- SnGeSi (P3m1): DFT (PBEsol) cell volume per atom 25.6 Å3/atom